DFT results

crystal, space group, functional, d_min(Cs–first shell) [Å], distance from cesium to the furthest atom in its first coordination sphere [Å]
AuCsSe₃, No. 15, DFT-PBEsol, 3.506, 3.817